First-principles data

MnMoGa₂ (P2₁/m, #11) by DFT (PBE) => volume 14.7 Å³ per atom
W₂CrMoO₁₂ (Imm2, #44) by DFT (PBEsol) => calculated band gap 0.30 eV
Co₂PdNi₄ (R3̄m, #166), ε_biax = +1.2% in the (0001) plane by DFT (PBE) => strain normal to the (0001) plane -0.752 %
ScInAl2O6 (P-3m1) by DFT (PBE) (remark: without LO-TO splitting) => highest zone-center phonon frequency 752 cm⁻¹
TiSi (Cmmm) by DFT (r2SCAN) => volume 14.4 Å³ per atom
ordered Ba₀.₅Sr₀.₅ZrO₃ (Pmm2, #25), -3% uniaxial deformation along [100] by rigid-ion Morse (force field) (remark: doubtful) => energy relative to the unstrained cell 16.87 meV/atom, uniaxial stress, positive in tension -13.06 GPa
Zr3N4 (Fd-3m) by PET-OMat-S (machine-learned potential) => bulk modulus 194 GPa [experimental value: Zr3N4 (cubic, I-43d): bulk modulus = 224 GPa]
hexagonal TaB₂, +1.5% equibiaxial strain in (0001), other strain components zero by DFT (PBE) => lowest optical phonon at the zone centre (negative if imaginary) 376.6 cm⁻¹
InCl₃, nanosheet by HSE06@PBE => electron affinity 3.85 eV
Ti2MnOs (Fm-3m) by revPBE => density of states within about 0.2 eV of the Fermi level 0.652 states/eV per atom, mean Fermi velocity 4.262 10⁵ m/s, spin polarisation near the Fermi level -34.47 %, largest spin moment on one atom 0.732 μB
Sr₃Zr₂O₇ (I4/mmm, #139) by MACE-MPA-0 (machine-learned potential) => volume 15.5 Å³ per atom
ordered Sc₀.₅Ga₀.₅N (P4/mmm, #123) by DFT (PBEsol) => bulk modulus 209 GPa